Simulation summary

Mg14CoGa (Amm2) by r2SCAN => average volume per atom 21.0 Å^3/atom
Zr2V3Pt (P6_3/mmc) by r2SCAN => DOS(EF) 0.71 per eV per atom
Ca5Mg2Al (Pbam) by r2SCAN => average QTAIM charge of Ca 1.16 e, average QTAIM charge of Mg -1.65 e, average QTAIM charge of Al -2.52 e
Sr2Ag2NiO2Se2 (I4/mmm) by r2SCAN => Pugh ratio (K/G) 1.85, longitudinal wave velocity 4.47 km s⁻¹, shear wave velocity 2.51 km s⁻¹, average sound velocity 2.79 km s⁻¹, characteristic Debye temperature Θ 316 K, minimum lattice contribution to the thermal conductivity 0.77 W m⁻¹ K⁻¹